{"compound": "amorphous Ga-Zn mixed oxide with a molar Ga-to-Zn ratio of 1:5", "system": "Zn atom (neighbours O at 1.95, 1.95, 2.03 and 2.06 Å; nearest metal Ga at 2.72 Å; 4.51 Å from the defect) at interstitial H (charge 0; as H on metal; nearest metals Zn at 1.7 Å, Zn at 1.8 Å, Zn at 3.0 Å, Zn at 3.2 Å and Zn at 3.3 Å)", "method": "r2SCAN", "remark": "a learned potential made the glass; the isotropic part lacks core polarization; this form is never the stable one in HSE06", "isotropic part of the ⁶⁷Zn hyperfine interaction [MHz]": -4.8, "principal value of A(⁶⁷Zn) with the smallest magnitude [MHz]": -4.0, "principal ⁶⁷Zn hyperfine coupling constant of intermediate magnitude [MHz]": -4.9, "⁶⁷Zn hyperfine coupling Azz (largest-magnitude principal value) [MHz]": -5.4}
{"compound": "Ge (Fd-3m) doped with 0.781 at.% substitutional Bi (3.4×10²⁰ cm⁻³)", "system": "regularly spaced neutral dopants, constrained to the pristine r2SCAN cell, no SO coupling, CBM assigned to the L point", "method": "r2SCAN", "remark": "not checked against measurements", "carrier group velocity at the Fermi surface divided by that of the pristine host band, corrected for the array's zone folding": 0.98, "spectral weight of the unfolded band at the Fermi surface [%]": 96, "Bi contribution to the band at the Fermi level [%]": 4.2, "wavefunction weight of the undoped band on the replaced atom at kF [%]": 0.8}
{"compound": "C", "space_group": "Fd-3m", "system": "Be on C's site, with the pure elements as reservoirs", "method": "HSE06", "remark": "not checked against measurements", "formation energy for EF in the middle of the band gap [eV]": 3.70, "ground-state defect charge for EF − EV = Eg/2 [e]": -2, "energy of formation for net charge +1 with the electron chemical potential at the VBM [eV]": 5.47, "energy of formation for net charge 0 with the electron chemical potential at the VBM [eV]": 5.91, "energy of formation for net charge -1 with the electron chemical potential at the VBM [eV]": 6.85, "energy of formation for net charge -2 with the electron chemical potential at the VBM [eV]": 9.00}
{"compound": "neutral loss of NH2 on electron ionization of gaseous TaO(NH2)3 (products: TaO(NH2)2⁺ + NH2 + 2 e⁻)", "method": "r2SCAN-D4//ωB97X-D3(BJ)", "remark": "not checked against measurements", "thermochemical onset at 0 K [eV]": 11.37}
{"compound": "reaction IrCl(CO)3* + AlH2* → Ir(CO)3* + AlH2Cl* on the Al/Ir-terminated IrAl(110) surface", "method": "RPBE//rev-vdW-DF2", "remark": "a bond is so stretched that an adsorbate may be little more than its pieces; the barrier may be far too high, as the path may not begin at the reactant's lowest pose; only an estimate, as no saddle converged", "ETS − EIS, with the reactants adsorbed separately as the initial state [eV]": 0.80}
{"compound": "the gas-phase dissociative electron attachment e⁻ + TaF5(CO) → TaF5⁻ + CO", "method": "r2SCAN-D4//ωB97X-D3(BJ)", "remark": "not checked against measurements", "thermochemical onset at 0 K [eV]": -0.63}
{"compound": "rutile TiO2", "space_group": "P42/mnm", "system": "nearest-neighbor V_Ti–V_O pair, charge state -2", "method": "r2SCAN", "remark": "such values missed their lab check", "initial-state ΔBE(O 1s) vs. defect-free crystal (single atom at r = 2.1 Å from defect center) [eV]": -0.25, "O 1s ΔBE (initial state, defective minus perfect crystal, 2-atom average at 2.3 Å from the defect center) [eV]": -0.14, "initial-state ΔBE(O 1s) vs. defect-free crystal (single atom at r = 2.5 Å from defect center) [eV]": -0.33, "O 1s ΔBE (initial state, defective minus perfect crystal, 2-atom average at 2.9 Å from the defect center) [eV]": 0.05, "O 1s ΔBE (initial state, defective minus perfect crystal, 2-atom average at 3.0 Å from the defect center) [eV]": -0.01, "initial-state ΔBE(O 1s) vs. defect-free crystal (single atom at r = 3.1 Å from defect center) [eV]": -0.34}
{"compound": "bare Rh(111)", "system": "Sn atom (bonded to 4 N, and to 2 Rh of the surface) of intact adsorbed Sn(NMe2)4, coverage 1.01 per nm²", "method": "RPBE ΔSCF on r2SCAN+rVV10 geometries", "remark": "not checked against measurements; partly dissociated, with a bond stretched by over 18%; at best metastable, as a reacted form is lower", "core-level Sn 3d5/2 binding-energy shift (relative to Sn bonded to 4 N in gaseous Sn(NMe2)4, after adding the adsorbate-free surface's work function) [eV]": -1.31}
{"compound": "Nb", "space_group": "Im-3m", "system": "tensile axis ∥ [100], all other σij = 0", "method": "RPBE", "remark": "past the first instability in r2SCAN", "true tensile stress σ at ε = 7.5% [GPa]": 9.94, "true tensile stress σ at ε = 10% [GPa]": 12.6, "true tensile stress σ at ε = 12.5% [GPa]": 14.4, "true tensile stress σ at ε = 15% [GPa]": 15.7, "true tensile stress σ at ε = 17.5% [GPa]": 16.4, "true tensile stress σ at ε = 18.8% [GPa]": 16.1}
{"compound": "monoclinic (P21/c) ZrO2 with La on 12.5% of the cation sites and compensating vacancies on 3.12% of the O sites, with the dopants filling adjacent cation planes in turn, normal to the polar phase's a axis", "system": "stress-free, Zr28La4O62 cell", "method": "LDA", "remark": "not checked against measurements", "average ion-clamped dielectric constant ε∞": 5.21}
{"compound": "WC", "space_group": "P-6m2", "system": "O bound to the C vacancy, O with 6 W and 8 C neighbors", "method": "r2SCAN", "energy quantum of the softest of the three localised oxygen vibrations with the host held fixed [meV]": 52, "second-lowest of the three local vibrational mode energies of O (host atoms fixed) [meV]": 58, "ħω_max of the three O modes (fixed host) [meV]": 58}
{"compound": "bare Si(100), with buckled dimers (p(2×2))", "system": "C atom (in C3H10NSi; bonded to 3 H and Si; one of 3 alike) of reacted SiMe3(NHSiMe3) (split into C3H9Si (on Si) and C3H10NSi (on Si)), coverage 0.85 per nm²", "method": "PBEsol ΔSCF on r2SCAN+rVV10 geometries", "remark": "its lab check passed, but had no case like this; other products may be lower", "C 1s core ionization energy (relative to the vacuum level of the surface with no adsorbate, calibrated using one experimental peak) [eV]": 288.90}
{"compound": "SiO2-capped Si0.75Ge0.25(001) pseudomorphically strained to silicon", "system": "Si atom (bonded to 3 O at 1.63 to 1.65 Å and 1 Si at 2.47 Å; 1.4 Å from the defect's centre; 5.9 Å into the amorphous SiO2 from the interface) at an O vacancy (charge 0; 5.6 Å into the amorphous SiO2 from the interface) in a stack", "method": "HSE06 ΔSCF", "remark": "atoms' shifts narrowly missed their lab check; one small model of the interface; the alloy is an ordered stand-in; the frozen core made Si's shifts 12% too large in test molecules; includes this model's interface dipole", "ΔEB(Si 2p) with respect to the mean EB inside the Si0.75Ge0.25 without the defect [eV]": 3.58}
{"compound": "Gd-doped wurtzite AlN with Gd on 33.3% of cation sites", "system": "unstressed single-domain crystal, disorder represented by a single Al32Gd16N48 quasirandom cell", "method": "PBEsol", "remark": "the same calculation in r2SCAN+rVV10 missed its lab check", "piezoelectric modulus d33 [pm/V]": 17.0, "piezoelectric modulus d31 [pm/V]": -7.7, "piezoelectric modulus d15 [pm/V]": -6.9, "piezoelectric strain coefficient d33,f of a laterally clamped film, along c [pm/V]": 8.79}
{"compound": "fragmentation of surface-bound Al(Me-amd)I into AlI and Me-amd adsorbates on the aluminum/scandium-terminated (111) face of Al3Sc", "system": "Me-amd: N,N'-dimethylacetamidinate", "method": "RPBE//rev-vdW-DF2", "remark": "DFT didn't follow the whole path", "activation energy from the adsorbed reactant [eV]": 0.74}
{"compound": "Au", "space_group": "Fm-3m", "system": "isolated 0.95 nm thick (111) slab, d = 4 ML, current parallel to [10-1], T = 300 K", "method": "PBEsol + non-self-consistent spin-orbit coupling on rescaled r2SCAN geometries", "remark": "not checked against measurements", "ballistic Landauer conductance per unit width at μ − EF = -0.2 eV [G₀/nm]": 11.4, "ballistic Landauer conductance per unit width at μ − EF = -0.1 eV [G₀/nm]": 11.5, "ballistic Landauer conductance per unit width at μ − EF = +0.1 eV [G₀/nm]": 11.8, "ballistic Landauer conductance per unit width at μ − EF = +0.2 eV [G₀/nm]": 12.0}